Calculated properties

When SiO2 (hexagonal quartz-like) is measured, the density is 2.65 g/cm³. When SiO2 (phase not stated) is measured, the cohesive energy is 433 kcal/mol. DFT (r2SCAN) gives silica (space group P21, no. 4) a theoretical density of 2.56 g/cm³, an E_compound − E_competing phases of 1295 meV per atom and an E_coh of 5.18 eV/atom.
r2SCAN, with independent particles gives W4Re8Al8Si15Bi4Sb (space group I4/mmm) (gap: HSE06, wavelength: 365, period: 100, width: 30, height: 150) a film RI at 365 nm of 4.02 and an imaginary part of the film's refractive index at 365 nm of 1.71.
DFT (r2SCAN) gives Ba4RuSi (barium ruthenium silicide) (space group P4/nmm, no. 129) a mean atomic volume of 48.4 Å^3/atom.
DFT (PBEsol) gives Y2CrN3 (yttrium chromium nitride) (space group Immm, no. 71) a ΔHf of -1.38 eV/atom.
Boltzmann transport at a constant relaxation time (r2SCAN's bands fitted to HSE06's, with spin-orbit coupling) predicts that AlGaN4SiZn (space group I-4, no. 82) (temperature: 600, bands: hse06, doping: 21) has a maximum n-type power factor at 600 K (τ = 10 fs) of 6.9 μW/(cm K²), a maximum n-type power factor along the best axis at 600 K (τ = 10 fs) of 7.4 μW/(cm K²), an n-type PF_best/PF_worst at 600 K and the optimal doping for the best axis of 1.2, a CRTA Seebeck coefficient α at a p-type doping level of 10²¹ cm⁻³ and 600 K of 156 uV/K, a hole conductivity effective mass at p = 10²¹ cm⁻³ and 600 K of 1.81 m_0 and a Fermi surface complexity factor at a hole concentration of 10²¹ cm⁻³ and 600 K of 2.4.
hybrid DFT (HSE06) gives actinium nitride (space group Fm-3m, no. 225) a net magnetization of 0.00 Bohr magnetons per atom.
Boltzmann equation in PET-MAD, on a structure that the potential relaxed and DFT didn't gives CaAgP (calcium silver phosphide) (space group P-62m, no. 189) (temperature: 300) a relative coherence contribution to the lattice thermal conductivity at 300 K (BTE, machine-learned potential) of 9.53 %, a proportion of heat-carrying phonon scattering due to 4-phonon interactions at 300 K (Peierls-Boltzmann equation, machine-learning force field) of 11.6 %, a Λ50 at 300 K (phonon BTE, MLIP) of 27.6 nm, an a-axis lattice thermal conductivity at 300 K (BTE, machine-learned potential) of 2.25 W/m·K, a phononic thermal conductivity κph parallel to the crystallographic b axis at 300 K from the BTE with a machine learning potential (MLP) of 2.25 W/m·K and a c-axis κ_lat at 300 K from Boltzmann transport with a machine-learned force field of 2.60 W/m·K.
r2SCAN with independent particles and HSE06's gap, at long wavelengths gives Tl4CdNb2O8 (space group C2/m) a long-wavelength birefringence in the independent-particle approximation of 0.023 and a static refractive index in the independent-particle approximation of 2.09.
DFT (PBEsol) gives the (1 0 5) surface plane of KPPtSi2 (space group I4mm, no. 107) an E_surf of 0.67 J m-2.
Experimentally, AsRuSe (arsenopyrite type, P21/c) has a density of 8.11 g/cm³ (298 K, X-ray density). vdW-DF-cx gives AsRuSe (space group Pc, no. 7) a theoretical density of 8.06 g/cm³ and an E_compound − E_competing phases of 23 meV per atom.
DFT (r2SCAN) predicts that the Sr-Mg-Cd compound SrMg2Cd3 (space group P6/mmm, no. 191) has a ΔHf of -0.24 eV/atom.
DFT (r2SCAN) predicts that Pd3USe4 (palladium uranium selenide) (space group Pm-3n, no. 223) has a rigidity modulus of 26 GPa and a Young's modulus of elasticity of 70 GPa.
DFT (r2SCAN) predicts that AlB2-type yttrium diboride has a current spin polarisation (positive for majority spin) of 0.00 %, a smallest unscreened plasma frequency for any polarisation direction of 4.78 eV, a maximum directional plasma frequency ωp,max of 5.40 eV, a resistivity scaling figure of merit ρ0 × λ of 12.2 10⁻¹⁶ Ω m², a ρ × λ (best axis) of 11.1 10⁻¹⁶ Ω m² and a ρ × λ (worst-case axis) of 15.1 10⁻¹⁶ Ω m².
r2SCANh gives Ca4F8N9Na3 (space group C2/m, no. 12) a ΔHf of -2.15 eV/atom.
DFT (r2SCAN) gives ordered Ga0.5Al0.5N (space group Pna21, no. 33) a net magnetization of 0.00 Bohr magnetons per atom.
DFT (r2SCAN) predicts that the (0 1 0) surface plane of La-Mg-Al compound LaMg7Al5 (space group Imm2, no. 44) has an E_surf of 0.79 J m-2.
DFT (r2SCAN) predicts that Cl3Cs2GeI (space group Pnma, no. 62) has a rigidity modulus of 5 GPa and a Young's modulus of elasticity of 14 GPa.
DFT (r2SCAN) predicts that ThSiC2 (space group I-42d) has a calculated band gap Eg of 0.55 eV.
DFT (r2SCAN) gives AlAsBeCaSi (space group P3m1, no. 156) a mean atomic volume of 19.6 Å^3/atom.
DFT (LDA) gives GaAl4B6 (gallium aluminum boride) (space group R-3m, no. 166) a mean atomic volume of 9.7 Å^3/atom.
PBEsol+DMFT at 600 K with no U on the anions gives Fe3WO6 (space group P1) (double counting: following, bands: pbesol, kelvin: 600, wavelength: 633) a paramagnetic band gap in the DMFT optical calculation of 1.3 eV, a reflectivity at 633 nm (DMFT) of 19 %, an absorption coefficient at a wavelength of 633 nm from dynamical mean-field theory of 6.8 per μm, a DMFT absorption onset (α = 5 μm⁻¹) in the insulating state of 1.6 eV and a DMFT-calculated solar absorptivity of the insulator at a film thickness of 200 nm of 53 %.
DFT (r2SCAN) predicts that GeSi2H4 (space group P21/c) has a theoretical density of 1.83 g/cm³, an E_compound − E_competing phases of 30 meV per atom and an E_coh of 3.20 eV/atom.
DFT (r2SCAN) gives the (0 1 0) surface plane of GeHf2SiTe2 (space group Pccm, no. 49) an E_surf of 0.06 J m-2.
r2SCAN, of the electrons alone, at long wavelengths gives rubidium niobate (space group R3m, no. 160) a birefringence magnitude of 0.135 and a refraction index of 2.163.